DFT results

| compound | case | method | d_min(Al–Ir), adsorbate Al to surface Ir [Å] | shortest bond from adsorbate Al to surface Al [Å] | d_min(N–Al), adsorbate N to surface Al [Å] | longest aluminum-nitrogen bond length in the adsorbate [Å] | longest carbon-nitrogen bond length in the adsorbate [Å] | intra-adsorbate C–C bond length [Å] |
|---|---|---|---|---|---|---|---|---|
| Al(N(CH₃)₂)2(Me-amd)/IrAl(110) (Al/Ir-terminated) | Me-amd: N,N'-dimethylacetamidinate | rev-vdW-DF2 | 2.44 | 2.79 | 2.02 | 1.97 | 1.48 | 1.51 |